Calculated properties

Crystal  Symmetry  Case  Method  Result
Pt₃Cr  P6₃/mmc, hexagonal  (0001) surface plane, 4.5-Å-thick slab  r2SCAN+rVV10  work function 5.22 eV
AlMo₂W  P4₂/mmc, tetragonal  -  vdW-DF2  calculated band-gap energy 0.00 eV
Fe4Pt3Pd2  C2/m  (001) surface, 23.0 Å film  r²SCAN  density of states N(E) averaged over approximately EF ± 0.2 eV 0.664 states/eV per atom; spin polarisation near the Fermi level -59.66 %; highest spin magnetic moment among all atomic sites 3.485 μ_B
ThS₂  Fm-3m, cubic  (311) surface plane, 11.9-Å-thick slab  HSE06  surface energy 0.96 J m-2
Sn₂Ag₂La  I4/mmm, tetragonal  -  TM  calculated band-gap energy 0.00 eV
TiSnSe4  P-3m1  Ta substituting for Ti, 1 in 6  rVV10  density of states N(E) averaged over approximately EF ± 0.4 eV 0.373 states/eV per atom
ordered In₀.₅Al₀.₅As₀.₃₇₅Sb₀.₆₂₅  Fmm2, orthorhombic  neutral aluminum vacancy defect (VAl) (next to 2 As and 2 Sb), 32-site supercell, all Δμ = 0 relative to the elemental phases  PET-OMAD-S (machine-learned potential)  E_form 2.45 eV
ZrNi4In  F-43m  Co substituting for Ni, 1 in 16  r2SCAN+rVV10  substitution energy 0.52 eV